Calculated properties

Li2PtI6O18 in P3, no. 143, point defect H(i) by r2SCAN with HSE06 band edges (remark: further charges may be stable) → transition level ε(0/+) measured from the VBM 2.31 eV, transition level ε(0/+) measured down from the CBM 1.23 eV